Calculated properties

crystal	case	theory	remark	ΔG° at 25 °C [kJ mol⁻¹]
aqueous conversion of [Sb(NH2OH)(OH)3] (seesaw, singlet, ligand bound by 1 amine N, protonated at O on N) to [Sb(NH2O)(OH)2(H2O)] (seesaw, singlet, ligand bound by 1 O on N)	balanced by liquid water; ligand, in any protonation state: hydroxylamine	LC-ωPBE-D3(BJ)/SMD//B3LYP-D4 with no outer waters	not checked against measurements	9.8
aqueous conversion of [Sn(NH3)2(H2O)2]²⁺ (distorted seesaw, singlet) to [Sn(NH3)2(H2O)]²⁺ (trigonal pyramidal, singlet)	water in the balanced reaction taken as liquid	LC-ωPBE-D3(BJ)/SMD//B3LYP-D4 with no outer waters	not checked against measurements	5.7
aqueous conversion of [FeCl2(H2O)4] (octahedral, quintet) to [FeCl2(H2O)3] (trigonal bipyramidal, quintet)	water in the balanced reaction taken as liquid	r2SCAN-D4/SMD//B3LYP-D4 with no outer waters	not checked against measurements	-10.8
aqueous conversion of [Fe(HP2O7)(OH)(H2O)3]⁻ (octahedral, sextet, ligand bound by 2 phosphoryl O, protonated at phosphoryl O) to [Fe(H2P2O7)(OH)2(H2O)2]⁻ (octahedral, sextet, ligand bound by 2 phosphoryl O, protonated at phosphoryl O ×2)	balanced by liquid water; ligand, in any protonation state: pyrophosphate	ωB97M-V/SMD//B3LYP-D4 with no outer waters	not checked against measurements	5.6
aqueous conversion of [Ge(HO2)(OH)3(H2O)] (trigonal bipyramidal, singlet, ligand bound by 1 O, protonated at O) to [Ge(HO2)(OH)3] (tetrahedral, singlet, ligand bound by 1 O, protonated at O)	balanced by liquid water; ligand, in any protonation state: peroxide	r2SCAN-D4/SMD//B3LYP-D4 with no outer waters	not checked against measurements	-14.8
aqueous conversion of [CoF2(H2O)4] (octahedral, quartet) to [CoF2(H2O)3] (trigonal bipyramidal, quartet)	water in the balanced reaction taken as liquid	ωB97M-V/SMD//B3LYP-D4 with no outer waters	not checked against measurements	3.7
aqueous conversion of [HfF(OH)(H2O)5]²⁺ (distorted pentagonal bipyramidal, singlet) to [HfF(OH)(H2O)4]²⁺ (octahedral, singlet)	water in the balanced reaction taken as liquid	ωB97M-V/SMD//B3LYP-D4 with no outer waters	not checked against measurements	13.7
aqueous conversion of [CoI(H2O)5]⁺ (octahedral, quartet) to [CoI(H2O)4]⁺ (trigonal bipyramidal, quartet)	water in the balanced reaction taken as liquid	PBE0-D3(BJ)/SMD//B3LYP-D4 with no outer waters	not checked against measurements	9.4
aqueous reaction [SnCl5(H2O)]⁻ (OC-6, S = 0) → [SnCl5]⁻ (TBPY-5, S = 0)	water in the balanced reaction taken as liquid	LC-ωPBE-D3(BJ)/SMD//B3LYP-D4 with no outer waters	not checked against measurements	16.2
aqueous conversion of [CeF(H2O)7]³⁺ (square antiprismatic, singlet) to [CeF(H2O)8]³⁺ (tricapped trigonal prismatic, singlet)	water in the balanced reaction taken as liquid	ωB97M-V/SMD//B3LYP-D4 with no outer waters	not checked against measurements	2.8
the aqueous conversion of [TaO(C4H5O4)(OH)2(H2O)2] (distorted octahedral, singlet, ligand bound by 1 carboxyl O, protonated at carboxyl O) to [Ta(C4H5O4)(OH)4] (octahedral, singlet, ligand bound by 2 carboxyl O, protonated at carboxyl O)	balanced by liquid water; ligand, in any protonation state: succinate	LC-ωPBE-D3(BJ)/SMD//B3LYP-D4 with no outer waters	not checked against measurements	0.4
aqueous conversion of [Ca(C6H5O7)(H2O)5]⁻ (dodecahedral, singlet, ligand bound by 1 alcohol OH and 2 carboxyl O, protonated at coordinated alcohol O) to [Ca(C6H5O7)(H2O)4]⁻ (capped octahedral, singlet, ligand bound by 1 alcohol OH and 2 carboxyl O, protonated at coordinated alcohol O)	balanced by liquid water; ligand, in any protonation state: citrate	r2SCAN-D4/SMD//B3LYP-D4 with no outer waters	not checked against measurements	-0.3
aqueous conversion of [GaF4(H2O)2]⁻ (octahedral, singlet) to [GaF4]⁻ (tetrahedral, singlet)	water in the balanced reaction taken as liquid	PBE0-D3(BJ)/SMD//B3LYP-D4 with no outer waters	not checked against measurements	-28.0
the aqueous conversion of [Sr(C2H4NO2)(H2O)7]⁺ (dodecahedral, singlet, ligand bound by 1 carboxyl O) to [Sr(C2H4NO2)(H2O)6]⁺ (square antiprismatic, singlet, ligand bound by 1 amine N and 1 carboxyl O)	balanced by liquid water; ligand, in any protonation state: glycinate	ωB97M-V/SMD//B3LYP-D4 with no outer waters	not checked against measurements	3.2
aqueous conversion of [VO2(H2PO4)(OH)]⁻ (tetrahedral, singlet, ligand bound by 1 phosphoryl O, protonated at phosphoryl O ×2) to [VO(HPO4)(OH)2]⁻ (square pyramidal, singlet, ligand bound by 2 phosphoryl O, protonated at phosphoryl O)	balanced by liquid water; ligand, in any protonation state: phosphate	PBE0-D3(BJ)/SMD//B3LYP-D4 with no outer waters	not checked against measurements	13.5
aqueous conversion of [Ba(C2O4)(H2O)8] (tricapped trigonal prismatic, singlet, ligand bound by 1 carboxyl O) to [Ba(C2O4)(H2O)5] (capped trigonal prismatic, singlet, ligand bound by 2 carboxyl O)	balanced by liquid water; ligand, in any protonation state: oxalate	r2SCAN-D4/SMD//B3LYP-D4 with no outer waters	not checked against measurements	-5.8